Simulation summary

Formula  Space group  Method  Result
Mg4GaSn5  P4/mmm  r2SCAN  C11 72.1 GPa; C12 41.9 GPa; C13 37.6 GPa; C33 75.2 GPa; C44 11.9 GPa; C66 5.2 GPa
Rb2PbMgCl6  Fm-3m, #225  r2SCAN+SOC  VB spin splitting 0.00 meV; valence-band linear Rashba/Dresselhaus spin-splitting coefficient 0.00 eV Å; magnitude of the conduction-band spin splitting 0.00 meV; conduction-band spin-splitting coefficient α 0.00 eV Å
CH3NdO7S  P43, #78  r2SCAN+rVV10  E_form -1.8 eV atom⁻¹
La2RuB10  Pbam, #55  r2SCAN  first-neighbor distance r(B–B) 1.71 Å; first-neighbor distance r(Ru–B) 2.24 Å; first-neighbor distance r(La–B) 2.97 Å
Li2PbGeSe2S2  C2, #5  r2SCAN  electron effective mass at 4° from c* 0.29 m_e; effective mass of electrons along the crystallographic b axis 0.58 m_e; effective mass of electrons at an angle of 4° to the crystallographic a axis 0.96 m_e
MgP2  Pna21, #33  r2SCAN  average Bader volume per Mg atom 7.3 Å3; average Bader volume per P atom 31.0 Å3
LaAu4In2  I4/mmm, #139  r2SCAN  DOS at EF with SOC 0.29 per eV per atom
Ta3Ru2Rh  P4/mmm, #123  r2SCAN  principal EFG component Vzz at the Ru site 0.88 ×10²¹ V/m²; asymmetry parameter of the electric field gradient at Ru 0.00; abs(CQ) for Ru 9.80 MHz; highest NQR transition frequency for Ru 2.94 MHz; principal EFG component Vzz at the Rh site -1.34 ×10²¹ V/m²; asymmetry parameter of the electric field gradient at Rh 0.00
BaZrNb2O8  P-3m1  r2SCAN  bulk elastic modulus 65 GPa
Ca2TiO4  P21/c, #14  r2SCAN  energy separation ΔE to the next valence band 0.00 eV
Mg2Ge  P-62m, #189  r2SCAN  reflectivity for light of wavelength 450 nm 63 %; reflectivity for light of wavelength 550 nm 58 %; reflectivity for light of wavelength 633 nm 54 %; reflectivity for light of wavelength 650 nm 54 %
FrKSnO3  C2/c, #15  r2SCAN  electron effective mass for density of states calculations 0.38 m_e; effective conduction band density of states (300 K) 5.8e+18 cm^-3; gap to the next-higher conduction band 2.67 eV; effective hole mass 2.1 m_e; density of states effective mass of holes 7.1 m_e; valence-band effective DOS at 300 K 4.7e+20 cm^-3
BiAuS2  R-3m, #166  r2SCAN  r2SCAN Eg w/o SOC 1.04 eV
Cr2Pd9Au  P4/mmm  r2SCAN  Cr 3d projected DOS at the Fermi level (states/eV per Cr atom) 1.91; Pd 4d projected DOS at the Fermi level (states/eV per Pd atom) 1.29; Au 5d projected DOS at the Fermi level (states/eV per Au atom) 0.35
C24H16FeN10Se2  P-1, #2  r2SCAN+rVV10  effective hole mass 3° away from the [011] direction 3.0 m_e; hole effective mass at 7° from the normal to the bc plane 19 m_e; effective hole mass 10° away from the [01−1] direction 40 m_e
La2HfO5  Cmcm, #63  r2SCAN  C11 185 GPa; C12 110 GPa; C13 68.9 GPa; C22 247 GPa; C23 91.6 GPa; C33 209 GPa